Compound & Case & Functional & Remark & Final-state Si–In bond length (shorter of the two bonds formed) [Å] & Product Si–In distance for the longer of the two bonds formed in the reaction [Å] \\
\hline
clean InN(0001) surface with indium adatoms in a (2×2) arrangement & reaction Si2H6(g) → SiH3* + SiH3* (dissociative adsorption; SiH3 goes to the In adatom and SiH3 to the In rest atom) at an adatom and the nearest rest atom (bare In and bare In), 1.30 nm² cell & r2SCAN+rVV10 & its electronic state is in doubt & 2.58 & 2.62 \\